Si(001)-(2×1):H surface, apart from the reacting sites, reaction GeH4(g) → GeH3* + H* (dissociative adsorption) at the two atoms of one dimer (bare Si and bare Si), surface cell area 2.36 nm² by HSE06-D3(BJ)//r2SCAN+rVV10 with a CCSD(T) cluster correction (remark: not checked against measurements) → adsorption energy before reaction (negative if bound) -0.27 eV, reaction energy (from the separated reactants to the product) -2.51 eV
OH-covered a-SiO2 with 4.1 OH nm⁻², reaction O-H* + SiH3(NMe2) → O-SiH3* + HNMe2 (first ligand exchange), surface cell area 1.45 nm² by r2SCAN+rVV10 (remark: not checked against measurements; one patch of a glass that a learned potential made) → adsorption energy before reaction (negative if bound) -0.82 eV, reaction energy (from the separated reactants to the separated products) -0.58 eV, reaction energy (from the separated reactants to the separated products, at the best site found) -0.72 eV, reaction energy (from the separated reactants to the adsorbed products, before desorption) -1.24 eV, desorption energy of the gaseous product 0.66 eV